Calculated properties

Mo₅Si₃-on-Mo₅Si₃(110) thermal ALD (Si-terminated starting surface, MoCl₄ pulse then Si₂H₆ pulse) (doses: 10 Pa for 2 s then 100 Pa for 10 s, with 5 s purges) was studied in a mean-field microkinetic model on rev-vdW-DF2 (worse than guessing on published processes) (remark: this model missed its lab check; some by-products' volatility is assumed; no growth of Mo5Si3; that may be false, as this functional puts deposition too far uphill), where its net Mo growth per cycle (100 °C) equals 0.00 atoms/nm², its net Si growth per cycle (100 °C) equals 0.00 atoms/nm², its net Mo growth per cycle (200 °C) equals 0.00 atoms/nm², its net Si growth per cycle (200 °C) equals 0.00 atoms/nm², its net Mo growth per cycle (300 °C) equals 0.11 atoms/nm² and its net Si growth per cycle (300 °C) equals 0.22 atoms/nm².
Within HSE06 on r²SCAN geometries, a Zn atom (bonded to 4 O; 2.34 Å from the defect) at interstitial H (charge -1; as a hydroxyl; nearest metals Zn at 2.3 Å, Zn at 2.4 Å, In at 2.5 Å, Zn at 2.7 Å and Ga at 2.8 Å) in amorphous In-Ga-Zn-O (In:Ga:Zn = 5:1:3) (remark: such values missed their lab check; a learned potential made the glass; the structure isn't a minimum in HSE06; it may ionize in a larger cell; metals trap two of the electrons, and in HSE06 such forms are almost never as stable as charge +1; includes a lasting rearrangement of the glass) is found to have a quadrupole coupling C_Q of ⁶⁷Zn of 20.7 MHz.
Within a collision-limit estimate on CCSD(T)//PBE0-D3(BJ), the gas-phase reaction AlCl2(OAc) → AlCl2 + OAc (remark: not checked against measurements; the program warned about an electronic state) is found to have a log10 of an upper bound on the high-pressure rate constant in s⁻¹ (200 °C) of -44.4, a log10 of an upper bound on the high-pressure rate constant in s⁻¹ (300 °C) of -33.2 and a log10 of an upper bound on the high-pressure rate constant in s⁻¹ (400 °C) of -25.4.
three-coordinated Si defect (2 × Si, 1 × O neighbors) near the interface of Si(001) with a SiO₂/HfO₂ stack, SiO₂ next to the Si (0.5 Å into the Si from interface 4, the lower (001) face of Si against SiO2, total charge 0, reaction: Si• + H2 → Si-H + H) was studied in hybrid DFT (HSE06) (remark: one path at one site in one model; this method missed its lab check), where its reaction energy from separated reactants to separated products equals 0.89 eV.
Within r²SCAN with HSE06 band edges, an Au-for-Ti substitution in rhombohedral TiBaO₃ (remark: spin-orbit coupling matters here, and is left out; less sure for a partly filled d or f shell; the host's gap is unsure) is found to have a transition level above valence band (-1/-2) of 2.33 eV, a transition level below conduction band (-1/-2) of 1.63 eV, a transition level above valence band (-2/-3) of 2.85 eV and a transition level below conduction band (-2/-3) of 1.11 eV.
Within harmonic transition-state theory on rev-vdW-DF2, HCOOH* → HCOO* + H* on Ir(111) at an hfac precoverage of 1.9 nm⁻² (1.61 nm² cell, hfac: hexafluoroacetylacetonate) (remark: this method missed its lab check on clean surfaces' barriers; any barrier to entering the layer is left out) is found to have a log10 of the reaction probability per collision from the gas (300 °C, if the layer doesn't block it) of -0.8.
the product complex of the gas-phase protolysis Pt(MeCp)(CH3)3 + CH3CH2OH → Pt(CH3CH2O)(CH3)3 + MeCpH (singlet; MeCpH: 1-methylcyclopentadiene) was studied in r²SCAN-D4//ωB97X-D3(BJ) (remark: not checked against measurements), where its enthalpy at 298 K relative to the separated reactants equals 46.9 kJ/mol.
Within TASK, N_O near the a-HfO₂/a-InGa₃Zn₂O₈ interface (d = 5.5 Å from interface 1 into a-HfO₂, local coordination 4 × Hf) (remark: one site in one model; a metastable level in HSE06; includes a wider rearrangement of the stack; the same calculation in HSE06 missed its lab check) is found to have a transition level above valence band of amorphous InGa3Zn2O8 (+3/+2) of 1.62 eV, a transition level above valence band of amorphous InGa3Zn2O8 (+2/+1) of 2.20 eV and a transition level above valence band of amorphous InGa3Zn2O8 (+1/0) of 1.50 eV.